Simulation summary

With r²SCAN, we obtain for rhombohedral Ni3Cd2S2 in R-3m, #166 a ΔH_f of -0.41 eV atom⁻¹.
Calculations on triclinic CsCO2N4 in P-1, #2 with r²SCAN yield a total magnetic moment per atom of 0.00 μB/atom.
With r²SCAN, we obtain for LaPtGa in I41md a ΔH_f of -1.09 eV atom⁻¹.
Calculations on MgTiB2H2 in R3m with PBE yield a total magnetic moment per atom of 0.00 μB/atom.
With r²SCAN, we obtain for tetragonal Au2In3Sb in I-42d, #122 a mean atomic volume of 24.4 Å³ per atom.
With PBE, we obtain for K4SnSe4 in P-421c a ΔH_f of -1.02 eV atom⁻¹.
With a learned potential, on a structure that the potential relaxed and DFT didn't, we obtain for orthorhombic VCo5Pt2 in Amm2, #38 a volume after relaxation with a machine-learning interatomic potential instead of DFT of 12.10 Å³ per atom, a formation energy from a machine-learning potential on its own relaxed structure without DFT relaxation of -0.208 eV atom⁻¹ and a ML-potential decomposition energy (negative if stable, structure relaxed by the potential and not by DFT) of 17 meV atom⁻¹.
With r2SCAN+rVV10, we obtain for triclinic NaMo2O4 in P-1, #2 a ΔH_f of -2.08 eV atom⁻¹.
With r²SCAN, we obtain for Ce2O2S in P-3m1 a ΔH_f of -3.39 eV atom⁻¹. Experimentally, it has a formation enthalpy of -1696.6 kJ/mol (hexagonal, 298 K).
Calculations on orthorhombic Na2SiSe3 in Cmc21, #36 with r²SCAN yield a mass per unit volume of 3.10 g/cm^3, an energy relative to the most stable decomposition products of 39 meV atom⁻¹ and an E_coh per atom of 3.38 eV atom⁻¹.
With r²SCAN, we obtain for α-manganese sulphate a mass per unit volume of 3.46 g/cm^3, an energy relative to the most stable decomposition products of -82 meV atom⁻¹ and an E_coh per atom of 4.65 eV atom⁻¹. Experiment gives it a density of 3.47 g/cm³ (α, X-ray density, from lattice constants).
Calculations on orthorhombic HgBrCl in P212121, #19 with r²SCAN yield a high-frequency dielectric constant ε_∞ (r2SCAN) of 3.72.
With rev-vdW-DF2, we obtain for monoclinic arsenic(III) telluride in C2/m, #12 a ΔH_f of 0.04 eV atom⁻¹. Experiment gives As2Te3 (monoclinic, C2/m) a formation enthalpy of -37.7 kJ/mol (298.15 K).
With PBEsol, fully quasi-harmonic, we obtain for Sc3Pt3BeSi2 in P-62m a PBEsol orientation-averaged coefficient of linear thermal expansion α at 300 K in the full quasiharmonic approximation of 9.2 ×10⁻⁶ K⁻¹.
Calculations on monoclinic Ga4NbO8 in C2/m, #12 with r²SCAN yield a mass per unit volume of 5.56 g/cm^3, an energy relative to the most stable decomposition products of 28 meV atom⁻¹ and an E_coh per atom of 5.34 eV atom⁻¹.
Calculations on tetragonal sodium lanthanum oxide in I41/amd, #141 (ion: Na, by: vacancy, directions: 1) with r2SCAN (on a learned potential's structures, which DFT didn't relax again where its forces were small, with any size correction from that potential's own relaxations) yield a Na migration energy E_m (vacancy mechanism) of 0.66 eV.